B20 CoGe / RPBE / volume: 13 Å³ per atom
AgCuCl2 in P3m1, +3.6% biaxial strain in the (0001) plane, other dimensions held / AM05 / electron effective mass: 0.27 electron masses
Pt2Fe5Ru in Cmmm / r2SCAN meta-GGA (remark: doubtful: it includes the strain energy of another functional's geometry) / formation energy: -0.1 eV per atom
CaZn3O4 in I-42m, +1% uniaxial strain along [100], other dimensions held / DFT-LDA / hole mass (harmonic mean over directions): 1.058 m_e / energy relative to the unstrained cell: 0.680 meV/atom / uniaxial stress, positive in tension: 1.717 GPa